First-principles data

[PBEsol] Ti3ScP2 (I4mm, tetragonal): elastic modulus C33 = 306.3 GPa, elastic modulus C44 = 92.97 GPa, polycrystalline Poisson's ratio ν (Hill average) = 0.254, isotropic aggregate VP = 7.389 km/s, polycrystalline transverse sound velocity = 4.245 km/s, θD from the mean sound velocity = 567.7 K